Crystal, Symmetry, System, Theory, Median mean free path of heat-carrying phonons [nm], Median group speed of heat-conducting phonon modes [km/s], Median phonon lifetime (heat-carrying modes) [ps]
silver aluminum sulfide (AgAl5S8), F-43m, at T = 300 K, r2SCAN meta-GGA, 18, 2.9, 6.4